r2SCAN on r2SCAN+rVV10 geometries run on bare, unpassivated (001) surface of the monoclinic polymorph of HfO2, C atom (bonded to 3 H and N; one of 2 alike) of intact adsorbed HNMe2, coverage 0.95 × 10¹⁴ cm⁻² (remark: the surface is metastable, as it has a lower form) finished: Bader charge of C (ground state) = 0.31 e, Bader charge of C (with the core hole, counting its charge) = -0.78 e, adsorbate's gain of Bader electrons with the core hole (which overstates the charge transfer) = 0.13, range of the initial-state C 1s shifts over the like atoms (highest less lowest) = 0.18 eV
r2SCAN on r2SCAN+rVV10 geometries run on bare β-Si3N4(0001), C atom (bonded to H, 2 C and Zr) of intact adsorbed ZrCp(NMe2)3, coverage 0.67 per nm² (remark: the surface is metastable, as it has a lower form; partly dissociated, with a bond stretched by over 18%) finished: Bader charge of C (ground state) = -0.35 e, Bader charge of C (with the core hole, counting its charge) = -1.26 e, adsorbate's gain of Bader electrons with the core hole (which overstates the charge transfer) = 0.26